SCAN run on orthorhombic InSbO2Te2 (Cmmm) finished: DOS within ~0.2 eV of E_F = 0.283 states/eV per atom
PBEsol run on monoclinic GeSi2P4 (P2_1/m), -1.2% (100) biaxial strain finished: lattice constant a = 9.707 Å, lattice parameter b = 3.671 Å, c-axis lattice parameter = 9.708 Å, volumetric mass density = 2.764 g/cc, average nearest-neighbor distance = 2.260 Å, distance from phosphorus to the closest atom in its first coordination shell = 2.234 Å
r2SCAN run on orthorhombic Ti2ZrHfS8 (Pmm2) (remark: doubtful: the average over energy may be far from the value at the Fermi level itself, and can even change the other way) finished: DOS within ~0.4 eV of E_F = 0.115 states/eV per atom
PET-OMat-S (machine-learned potential) run on LiSb2 (Cmcm), +1.5% biaxial strain in the (100) plane finished: E(ε) − E(0) = 2.299 meV/atom, average in-plane stress (σ_xx + σ_yy)/2 (tensile > 0) = 0.960 GPa